Task: estimate the r²SCAN result for Cd impurity at the (11-21) symmetric tilt boundary with [1-100] tilt axis in hexagonal close-packed Ti (replacing Ti at the most open boundary site, coverage of one solute atom per 0.74 nm²) (remark: this method missed its lab check).
Answer: energy of the segregated solute minus that of the solute on a substitutional site in bulk Ti 0.01 eV